Simulation summary

Calculations on a loss peak (mostly the O-H stretch of OH bonded to Hf; the lower in wavenumber of 2 such) in the infrared difference spectrum (after less before, reacting groups only, field normal to the surface, 20 cm-1 line width) of the step Hf-O-H* + ZrCl4 → Hf-O-ZrCl3* + HCl (earlier: HfCl4 binds at O-H and loses Cl as HCl, then H2O replaces the grafted group's Cl with OH, releasing HCl (three times)) on OH-terminated α-cristobalite SiO2(101) with 4.9 single Si-OH groups per nm² (in-plane cell area of 1.6 nm²) with r²SCAN+rVV10 (remark: not checked against measurements; the product may have lower forms) yield an IR band strength lost per cell, taken as that of one line with the same peak amplitude of 18 km/mol. Calculations on a loss peak (mostly the Si-H stretch of SiH bonded to three Si) in the infrared difference spectrum (after less before, reacting groups only, field normal to the surface, 20 cm-1 line width) of the step Si-H* + SiCl4 → Si-SiCl3* + HCl on hydrogen-terminated silicon (100)-(2×1) with one hydrogen atom at each end of every dimer (in-plane cell area of 1.2 nm²) with r²SCAN+rVV10 (remark: not checked against measurements; this method's intensities are noisy on Si and Ge, and weak ones by twofold or more; the product may have lower forms) yield an IR band strength lost per cell, taken as that of one line with the same peak amplitude of 74 km/mol. With r²SCAN+rVV10, we obtain for a loss peak (mostly the N-H stretch of weakly hydrogen-bonded NH bonded to two Si) in the infrared difference spectrum (after less before, reacting groups only, field normal to the surface, 20 cm-1 line width) of the step N-H* + SiMe2(NMe2)2 → N-SiMe2(NMe2)* + HNMe2 on β-Si3N4(0001) with 6.0 NH2 and 6.0 NH per nm² (1.5 nm² cell) (remark: not checked against measurements; the product may have lower forms) an IR band strength lost per cell, taken as that of one line with the same peak amplitude of 11 km/mol.